Simulation summary

Q: What does hybrid DFT (HSE06) give for Al incorporated on the In sublattice in InMg2Pd9 [P4/mmm, No. 123] (sublattice concentration 1/4)?
A: The substitution energy is -0.50 eV.